Phosphorus substituting for silicon paired with interstitial carbon in 4H-SiC (4H polytype, charge 0, spin 1/2, on the hexagonal site of Si, about Cs symmetry, nucleus: C with 4 Si at 1.85 to 1.89 Å, 3.76 Å from the atom with the most spin, mean of 2 alike) was studied in r2SCAN on HSE06 geometries (remark: in a test radical the isotropic part was over 25% off the all-electron value), where its isotropic HFCC for ¹³C equals 23.7 MHz and its dipolar ¹³C hyperfine coupling constant T (A∥ = a_iso + 2T) equals 2.24 MHz.
Within HSE, magnesium at a substitutional site in cubic diamond (C) (charge 0, spin 1, about C3v symmetry, nucleus: C with 4 C at 1.53 to 1.54 Å, 3.7 Å from the atom with the most spin, mean of 6 alike) is found to have an isotropic HFCC for ¹³C of 2.77 MHz, a dipolar ¹³C hyperfine coupling constant T (A∥ = a_iso + 2T) of 0.77 MHz, a site spin magnetisation (Voronoi-cell integration) of 0.009 electrons, a spin-up minus spin-down s occupation in the atom's PAW sphere of 0.001 electrons and a local p-channel spin population (PAW-sphere projection) of 0.006 electrons.